amorphous indium gallium oxide with an atomic In:Ga ratio of 2:1, In atom (bonded to 5 O; 3.97 Å from the defect) at an O vacancy (charge +2; the missing O was bonded to 3 In and 1 Ga; nearest metals In at 2.4 Å, Ga at 2.5 Å, In at 2.5 Å, In at 2.6 Å and Ga at 3.3 Å) by DFT (r2SCAN) (remark: not checked against measurements; a learned potential made the glass; includes a lasting rearrangement of the glass; without the cell's charged background, about 0.2 eV higher per unit of positive charge; with the core hole its sign may differ) -> initial-state In 1s binding-energy shift (relative to its element's mean in the defect-free film) 0.21 eV, initial-state In 1s binding-energy shift (relative to the same atom without the defect) -0.07 eV
glassy In2O3, In atom (bonded to 5 O; to 6 O without the defect; 2.29 Å from the defect) at an O vacancy holding two H (charge 0; as two H on metals; the missing O was bonded to 3 In; nearest metals In at 2.2 Å, In at 2.3 Å, In at 2.4 Å, In at 3.2 Å and In at 3.2 Å) by DFT (r2SCAN) (remark: not checked against measurements; a learned potential made the glass; with the core hole its sign may differ) -> initial-state In 1s binding-energy shift (relative to its element's mean in the defect-free film) 0.35 eV, initial-state In 1s binding-energy shift (relative to the same atom without the defect) 0.55 eV
amorphous In-Ga-Zn-O (In:Ga:Zn = 2:3:1), In atom (with a share of the trapped electrons; neighbours O at 2.17, 2.31 and 2.47 Å; nearest metal Ga at 2.87 Å; 1.45 Å from the defect) at an O vacancy with one H 2.0 Å away (charge -1; as H on metal; the missing O was bonded to 1 In and 2 Ga; the metals nearest to the vacant site are In at 1.5 Å, Ga at 2.0 Å, Ga at 2.6 Å, Zn at 3.3 Å and Ga at 3.4 Å) by DFT (r2SCAN) (remark: not checked against measurements; a learned potential made the glass; it may ionize in a larger cell; metals trap two of the electrons, and in HSE06 such forms are almost never as stable as charge +1; without the cell's charged background, about 0.2 eV higher per unit of positive charge; with the core hole its sign may differ) -> initial-state In 1s binding-energy shift (relative to its element's mean in the defect-free film) 0.04 eV, initial-state In 1s binding-energy shift (relative to the same atom without the defect) 0.01 eV
amorphous In-Ga-Zn-O (In:Ga:Zn = 3:2:1), In atom (bonded to 6 O; 3.94 Å from the defect) at an O vacancy holding one H (charge -1; as H on metal; the missing O was bonded to 2 In and 1 Ga; nearest metals Ga at 1.7 Å, In at 1.8 Å, In at 2.2 Å, Ga at 3.1 Å and Ga at 3.4 Å) by DFT (r2SCAN) (remark: not checked against measurements; a learned potential made the glass; it may ionize in a larger cell; metals trap two of the electrons, and in HSE06 such forms are almost never as stable as charge +1; without the cell's charged background, about 0.2 eV higher per unit of positive charge; with the core hole its sign may differ) -> initial-state In 1s binding-energy shift (relative to its element's mean in the defect-free film) -0.09 eV, initial-state In 1s binding-energy shift (relative to the same atom without the defect) -0.34 eV
amorphous indium zinc oxide with an atomic In:Zn ratio of 1:1, In atom (bonded to 6 O; 3.93 Å from the defect) at an O vacancy (charge +2; the missing O was bonded to 1 In and 2 Zn; nearest metals Zn at 2.0 Å, In at 2.1 Å, Zn at 2.4 Å, Zn at 3.4 Å and Zn at 3.4 Å) by DFT (r2SCAN) (remark: not checked against measurements; a learned potential made the glass; includes a lasting rearrangement of the glass; without the cell's charged background, about 0.2 eV higher per unit of positive charge; with the core hole its sign may differ) -> initial-state In 1s binding-energy shift (relative to its element's mean in the defect-free film) -0.27 eV, initial-state In 1s binding-energy shift (relative to the same atom without the defect) 0.15 eV
amorphous In-Ga oxide (In:Ga = 1:1), In atom (bonded to 5 O and 1 H; to 6 O without the defect; 2.24 Å from the defect) at an O vacancy holding one H (charge -1; as H on metal; the missing O was bonded to 2 In and 1 Ga; nearest metals Ga at 1.9 Å, In at 2.3 Å, In at 2.5 Å, In at 3.6 Å and Ga at 3.7 Å) by DFT (r2SCAN) (remark: not checked against measurements; a learned potential made the glass; it may ionize in a larger cell; metals trap two of the electrons, and in HSE06 such forms are almost never as stable as charge +1; without the cell's charged background, about 0.2 eV higher per unit of positive charge; with the core hole its sign may differ) -> initial-state In 1s binding-energy shift (relative to its element's mean in the defect-free film) 0.56 eV, initial-state In 1s binding-energy shift (relative to the same atom without the defect) 0.40 eV
amorphous In-Ga-Zn-O (In:Ga:Zn = 3:1:1), In atom (bonded to 5 O; 3.95 Å from the defect) at interstitial H (charge -1; as a hydroxyl; nearest metals Zn at 2.6 Å, In at 2.9 Å, In at 2.9 Å, Ga at 3.0 Å and In at 3.1 Å) by DFT (r2SCAN) (remark: not checked against measurements; a learned potential made the glass; it may ionize in a larger cell; metals trap two of the electrons, and in HSE06 such forms are almost never as stable as charge +1; without the cell's charged background, about 0.2 eV higher per unit of positive charge; with the core hole its sign may differ) -> initial-state In 1s binding-energy shift (relative to its element's mean in the defect-free film) -0.35 eV, initial-state In 1s binding-energy shift (relative to the same atom without the defect) 0.03 eV
amorphous indium zinc oxide with an atomic In:Zn ratio of 5:1, In atom (bonded to 5 O; 3.96 Å from the defect) at interstitial H (charge -1; as H on metal; nearest metals In at 1.7 Å, In at 2.5 Å, In at 3.1 Å, In at 3.3 Å and In at 3.4 Å) by DFT (r2SCAN) (remark: not checked against measurements; a learned potential made the glass; usually not the lowest form at this charge; includes a lasting rearrangement of the glass; without the cell's charged background, about 0.2 eV higher per unit of positive charge; with the core hole its sign may differ) -> initial-state In 1s binding-energy shift (relative to its element's mean in the defect-free film) -0.33 eV, initial-state In 1s binding-energy shift (relative to the same atom without the defect) -0.08 eV
amorphous In-Zn oxide (In:Zn = 2:1), In atom (bonded to 5 O; 3.43 Å from the defect) at an O vacancy holding one H (charge -1; as H on metal; the missing O was bonded to 2 In and 1 Zn; nearest metals In at 1.4 Å, In at 2.0 Å, Zn at 3.1 Å, Zn at 3.2 Å and In at 3.7 Å) by DFT (r2SCAN) (remark: not checked against measurements; a learned potential made the glass; metals trap two of the electrons, and in HSE06 such forms are almost never as stable as charge +1; includes a lasting rearrangement of the glass; without the cell's charged background, about 0.2 eV higher per unit of positive charge; with the core hole its sign may differ) -> initial-state In 1s binding-energy shift (relative to its element's mean in the defect-free film) 0.19 eV, initial-state In 1s binding-energy shift (relative to the same atom without the defect) -0.12 eV
amorphous In-Ga oxide (In:Ga = 1:5), In atom (bonded to 6 O; 3.99 Å from the defect) at an O vacancy holding one H (charge +1; as H on metal; the missing O was bonded to 1 In and 2 Ga; nearest metals Ga at 1.6 Å, Ga at 2.0 Å, In at 2.5 Å, Ga at 3.3 Å and Ga at 3.6 Å) by DFT (r2SCAN) (remark: not checked against measurements; a learned potential made the glass; without the cell's charged background, about 0.2 eV higher per unit of positive charge; with the core hole its sign may differ) -> initial-state In 1s binding-energy shift (relative to its element's mean in the defect-free film) 0.28 eV, initial-state In 1s binding-energy shift (relative to the same atom without the defect) 0.11 eV
amorphous In-Ga-Zn-O (In:Ga:Zn = 10:1:1), In atom (bonded to 5 O; to 6 O without the defect; 2.32 Å from the defect) at an O vacancy holding two H (charge +2; as one H on metal and a hydroxyl; the missing O was bonded to 2 In and 1 Ga; nearest metals Ga at 1.8 Å, In at 2.0 Å, In at 2.3 Å, In at 3.2 Å and In at 3.5 Å) by DFT (r2SCAN) (remark: not checked against measurements; a learned potential made the glass; without the cell's charged background, about 0.2 eV higher per unit of positive charge; with the core hole its sign may differ) -> initial-state In 1s binding-energy shift (relative to its element's mean in the defect-free film) 0.48 eV, initial-state In 1s binding-energy shift (relative to the same atom without the defect) 0.43 eV
amorphous indium gallium oxide with an atomic In:Ga ratio of 1:2, In atom (bonded to 5 O; 3.99 Å from the defect) at interstitial H (charge -1; as a hydroxyl; nearest metals Ga at 2.4 Å, Ga at 2.5 Å, Ga at 2.5 Å, In at 2.9 Å and Ga at 3.2 Å) by DFT (r2SCAN) (remark: not checked against measurements; a learned potential made the glass; metals trap two of the electrons, and in HSE06 such forms are almost never as stable as charge +1; without the cell's charged background, about 0.2 eV higher per unit of positive charge; with the core hole its sign may differ) -> initial-state In 1s binding-energy shift (relative to its element's mean in the defect-free film) 0.20 eV, initial-state In 1s binding-energy shift (relative to the same atom without the defect) -0.02 eV
amorphous In-Ga-Zn oxide (In:Ga:Zn = 4:1:1), In atom (bonded to 5 O; to 6 O without the defect; 2.30 Å from the defect) at an O vacancy (charge +2; the missing O was bonded to 2 In and 1 Zn; nearest metals In at 2.3 Å, Zn at 2.4 Å, In at 2.6 Å, Zn at 2.9 Å and In at 3.1 Å) by DFT (r2SCAN) (remark: not checked against measurements; a learned potential made the glass; without the cell's charged background, about 0.2 eV higher per unit of positive charge; with the core hole its sign may differ) -> initial-state In 1s binding-energy shift (relative to its element's mean in the defect-free film) 0.26 eV, initial-state In 1s binding-energy shift (relative to the same atom without the defect) 0.77 eV
amorphous In-Ga-Zn oxide (In:Ga:Zn = 2:1:3), In atom (with a share of the trapped electrons; neighbours O at 2.05, 2.15, 2.39 and 2.60 Å; nearest metal Zn at 2.55 Å; 3.89 Å from the defect) at an O vacancy holding one H (charge -1; as H on metal; the missing O was bonded to 3 In and 1 Zn; nearest metals In at 2.0 Å, Zn at 2.4 Å, In at 2.4 Å, In at 2.5 Å and Zn at 2.9 Å) by DFT (r2SCAN) (remark: not checked against measurements; a learned potential made the glass; metals trap two of the electrons, and in HSE06 such forms are almost never as stable as charge +1; includes a lasting rearrangement of the glass; without the cell's charged background, about 0.2 eV higher per unit of positive charge; with the core hole its sign may differ) -> initial-state In 1s binding-energy shift (relative to its element's mean in the defect-free film) 0.48 eV, initial-state In 1s binding-energy shift (relative to the same atom without the defect) 0.37 eV